Calculated properties

- amorphous Ga2O3 (a-Ga2O3), O atom (neighbours Ga at 1.85 Å (which has 4 O), Ga at 1.85 Å (4 O), Ga at 1.92 Å (3 O); 3.68 Å from the defect) at an O vacancy holding one H (charge 0; as H on metal; the missing O was bonded to 3 Ga; nearest metals Ga at 1.8 Å, Ga at 2.3 Å, Ga at 2.8 Å, Ga at 3.1 Å and Ga at 3.6 Å): LAK on r²SCAN geometries (remark: not checked against measurements; a learned potential made the glass; this form is never the stable one in HSE06) isotropic ¹⁷O hyperfine coupling -169 MHz, principal ¹⁷O hyperfine value (smallest in size) -159 MHz, principal ¹⁷O hyperfine value (middle in size) -160 MHz, principal ¹⁷O hyperfine value (largest in size) -189 MHz